Simulation summary

Within r2SCAN, Ba6Pd5 [#148] is found to have a formation enthalpy of -0.48 eV/atom. Al4V2O9 [#165] was studied in r²SCAN+U, where its formation enthalpy equals -3.07 eV/atom. Within r2SCAN, La2CuRhO6 [P21/c] is found to have a formation enthalpy of -2.33 eV/atom. Within r2SCAN, Zr5PdGe2 [#63] is found to have a formation enthalpy of -0.69 eV/atom. LaCu9Cd2 [P63/mmc] was studied in r2SCAN, where its formation enthalpy equals -0.11 eV/atom. Within r2SCAN, Y2Ir7 [#194] is found to have a formation enthalpy of -0.55 eV/atom. LiCu3SiTe4 [#215] was studied in PBEsol, where its formation enthalpy equals -0.11 eV/atom. Within r2SCAN, Zn2Ge3O8 [#9] is found to have a formation enthalpy of -1.73 eV/atom. Within r²SCAN+rVV10, TlAcS2 [#166] is found to have a formation enthalpy of -1.73 eV/atom. Within r2SCAN, Pb4ZnBeSi4O14 [#81] is found to have a formation enthalpy of -2.35 eV/atom. Within r2SCAN, aluminum monophosphide [#173] is found to have a formation enthalpy of -0.68 eV/atom. As measured, AlP (F-43m) has a formation enthalpy of -164.5 kJ/mol (298 K, relative to white phosphorus). Within r²SCAN+rVV10, rock-salt HfN [Fm-3m] is found to have a formation enthalpy of -1.97 eV/atom. In the lab, it shows a formation enthalpy of -369.2 kJ/mol, or -1.9132 eV/atom (298.15 K). Within r2SCAN, KYPt2 [#59] is found to have a formation enthalpy of -0.75 eV/atom. Within HSE06, Ag4Zn4Sn3O12 [R3m] is found to have a formation enthalpy of -1.13 eV/atom. MnCo3B4 [#6] was studied in r2SCAN, where its formation enthalpy equals -0.28 eV/atom. LaMo2Si2C [#123] was studied in r2SCAN, where its formation enthalpy equals -0.51 eV/atom. Within r2SCAN, CrHf2N4 [#55] is found to have a formation enthalpy of -1.34 eV/atom. Within r²SCAN+rVV10, CrB2O6 [#121] is found to have a formation enthalpy of -2.06 eV/atom. Within r2SCAN, CsTa13Nb8Si14N42 [#174] is found to have a formation enthalpy of -1.25 eV/atom. Within r2SCAN, yttrium metaborate [#15] is found to have a formation enthalpy of -2.90 eV/atom. Within r2SCAN, Co4SnS8 [#216] is found to have a formation enthalpy of -0.46 eV/atom. Within r²SCAN+U, SrCaCrF7 [Pnma] is found to have a formation enthalpy of -3.78 eV/atom. MgPdUO6 [#149] was studied in r2SCAN, where its formation enthalpy equals -2.22 eV/atom. Within r2SCAN, Lu2HfO4S [#166] is found to have a formation enthalpy of -3.54 eV/atom.